Sc4Rh2PdZn (R-3m), Zr atom occupying a Sc lattice site (Zr_Sc) (next to 1 Pd, 4 Rh and 3 Zn), 1 in 16
functional: SevenNet-l3i5 (machine-learned potential)
ΔE_sub: 0.40 eV